PET-OMat-S (machine-learned potential) predicts that a neutral Br vacancy in rock-salt RbBr [Fm-3m] (32-atom cell, Br-rich) has a defect formation energy of 3.82 eV.
PET-MAD-S 1.6 (machine-learned potential) gives neutral N in an interstitial position in ditantalum silicide [#140] (24-atom host supercell, Ta-rich regime) a defect formation energy of -0.57 eV.
SevenNet-l3i5+D3(BJ) (machine-learned potential) gives a neutral Cl-site vacancy in α-magnesium chloride (36-atom host supercell, Mg-rich regime) a defect formation energy of 0.34 eV.
LDA gives a neutral B interstitial in Ti3MoN2 [Imm2] (under -3% of biaxial strain in the (001) plane ({001} on the underlying tetragonal axes), 30-atom cell, from the pure elements) (remark: doubtful: it includes the strain energy of another functional's geometry) a defect formation energy of -0.83 eV.